DFT results

SnSi5C6 (C2), neutral C interstitial, 36-atom cell, from the pure elements
functional: r2SCAN+rVV10
remark: doubtful: it includes the strain energy of another functional's geometry
formation energy E_f: 5.69 eV

K2GeAs2 (Ibam), neutral As vacancy, 30-atom cell, from the pure elements
functional: DFT (PBEsol)
formation energy E_f: 1.42 eV

L12 Ru3Nb (Pm-3m), neutral niobium on the ruthenium site (NbRu), 32-atom simulation cell, Ru-rich chemical potentials
functional: SevenNet-0 (machine-learned potential)
formation energy E_f: 0.54 eV

WHfN2 (P3), neutral tungsten-site vacancy (VW) (6-fold site), 36-atom simulation cell, with respect to the elemental phases
functional: DFT (PBE)
formation energy E_f: 2.65 eV

BiGaSr3Ba3O2 (P-4m2), neutral barium-site vacancy (VBa) (14-fold site), 30-atom simulation cell, with respect to the elemental phases
functional: PET-OMat-S (machine-learned potential)
formation energy E_f: 0.42 eV

Pd4Y3 (R-3), neutral palladium-site vacancy (VPd) (site 2 of 3), 28-atom simulation cell, Pd-rich chemical potentials
functional: DFT (PBEsol)
formation energy E_f: 1.69 eV

ordered Si0.5Ge0.5 (P2_1), neutral germanium-site vacancy (VGe) (site 5 of 8), 32-atom simulation cell, Ge-rich chemical potentials
functional: WC
remark: doubtful: it includes the strain energy of another functional's geometry
formation energy E_f: 2.66 eV

chalcopyrite GaCuSe2, neutral gallium on the copper site (GaCu), 32-atom simulation cell, with respect to the elemental phases
functional: DFT (PBE)
remark: doubtful: it includes the strain energy of another functional's geometry
formation energy E_f: 1.90 eV

ordered GeS0.25Se0.25Te0.5 (Pm), neutral tellurium on the selenium site (TeSe), 32-atom simulation cell, with respect to the elemental phases
functional: rVV10
formation energy E_f: 0.35 eV

ordered Ta0.25Nb0.75O2 (Cmmm), neutral niobium-site vacancy (VNb) (site 1 of 2), 24-atom simulation cell, with respect to the elemental phases
functional: SevenNet-l3i5 (machine-learned potential)
formation energy E_f: 1.40 eV

ordered PbSe0.6Te0.4 (C2/m), neutral interstitial copper (Cu_i), 30-atom simulation cell, with respect to the elemental phases
functional: DFT (PBEsol)
formation energy E_f: 1.06 eV

Pb6SSe3Te2 (P3m1), neutral sulfur on the selenium site (SSe) (site 1 of 3), 48-atom simulation cell, with respect to the elemental phases
functional: SevenNet-0 (machine-learned potential)
formation energy E_f: 0.11 eV

BiSb3Te6 (Cm), neutral antimony-site vacancy (VSb) (site 2 of 3), 30-atom simulation cell, with respect to the elemental phases
functional: revPBE
remark: doubtful: it includes the strain energy of another functional's geometry
formation energy E_f: 1.37 eV

Ga3AlO6 (Cm), neutral Al vacancy, 40-atom cell, from the pure elements
functional: SevenNet-l3i5 (machine-learned potential)
formation energy E_f: 12.02 eV

Ta4GeC3 (P-43m), neutral germanium-site vacancy (VGe), 64-atom simulation cell, with respect to the elemental phases
functional: optB88-vdW
remark: doubtful: it includes the strain energy of another functional's geometry
formation energy E_f: 1.63 eV

ordered InSe0.5S0.5 (P-6m2), neutral native sulfur interstitial (S_i), 32-atom simulation cell, with respect to the elemental phases
functional: PBE+D3(BJ)
formation energy E_f: -0.18 eV

Hf3S2Se3Te (P3m1), neutral Te vacancy, 36-atom cell, from the pure elements
functional: rev-vdW-DF2
remark: doubtful: it includes the strain energy of another functional's geometry
formation energy E_f: 2.94 eV

InAgTi2 (P4mm), neutral silver-site vacancy (VAg), 32-atom simulation cell, with respect to the elemental phases
functional: PET-MAD-S 1.6 (machine-learned potential)
formation energy E_f: 1.01 eV

Ga2La (P6/mmm), neutral interstitial oxygen (O_i), 24-atom simulation cell, Ga-rich chemical potentials
functional: r2SCAN+D4
remark: doubtful: it includes the strain energy of another functional's geometry
formation energy E_f: -3.82 eV

Pt2SnS3Se3 (P3m1), neutral native tin interstitial (Sn_i), 36-atom simulation cell, with respect to the elemental phases
functional: r2SCAN+rVV10
remark: doubtful: it includes the strain energy of another functional's geometry
formation energy E_f: 1.28 eV

Nb2TaN3 (P-6m2), neutral interstitial oxygen (O_i), 24-atom supercell at +1.5% equibiaxial strain parallel to (0001), pure elements as reservoirs
functional: DFT (r2SCAN)
remark: doubtful: it includes the strain energy of another functional's geometry
formation energy E_f: 0.30 eV

GaAl5As6 (P3m1), neutral Ga-on-As antisite (site 1 of 6), 48-atom cell, from the pure elements
functional: DFT (PBE)
remark: doubtful
formation energy E_f: 2.68 eV

ordered ZnS0.5Se0.5 (P3m1), neutral sulfur-site vacancy (VS) (site 1 of 3), 36-atom simulation cell, with respect to the elemental phases
functional: DFT (LDA)
remark: doubtful: it includes the strain energy of another functional's geometry
formation energy E_f: 4.56 eV

ordered Sc0.75In0.125Al0.125N (Pmmm), neutral scandium-site vacancy (VSc) (site 3 of 3), 32-atom simulation cell, with respect to the elemental phases
functional: SevenNet-l3i5 (machine-learned potential)
formation energy E_f: 6.55 eV

Sn2S3Se (P3m1), neutral H interstitial, 24-atom cell, from the pure elements
functional: PET-OMat-S+D3(BJ) (machine-learned potential)
formation energy E_f: 0.34 eV

ordered HfS0.5Se0.5Te (Cm), neutral selenium-site vacancy (VSe), 36-atom simulation cell, with respect to the elemental phases
functional: PBE+D3(BJ)
formation energy E_f: 3.19 eV

Cu2GaAlS4 (I-4), neutral Cu vacancy (site 2 of 2), under +2.25% of biaxial strain in the (001) plane, 32-atom cell, from the pure elements
functional: optB88-vdW
remark: doubtful: it includes the strain energy of another functional's geometry
formation energy E_f: 0.79 eV

WMoS2Te2 (P3m1), neutral Li interstitial, 24-atom cell, from the pure elements
functional: DFT (LDA)
remark: doubtful: it includes the strain energy of another functional's geometry
formation energy E_f: -1.38 eV

ordered Ge0.25Si0.75 (Pm), neutral silicon-site vacancy (VSi) (site 1 of 9), 24-atom simulation cell, Si-rich chemical potentials
functional: DFT (r2SCAN)
formation energy E_f: 3.38 eV

NbGaC2 (P6_3mc), neutral carbon-site vacancy (VC) (next to 3 Ga and 1 Nb), 32-atom simulation cell, with respect to the elemental phases
functional: DFT (PBEsol)
formation energy E_f: 0.43 eV

AlB2-type MnB2 (P6/mmm), neutral B vacancy, 24-atom cell, B-rich
functional: revTPSS
remark: doubtful: it includes the strain energy of another functional's geometry
formation energy E_f: 1.04 eV

A15 Nb3Ge, neutral interstitial hydrogen (H_i), 32-atom simulation cell, Ge-rich chemical potentials
functional: DFT (PBE)
formation energy E_f: -0.29 eV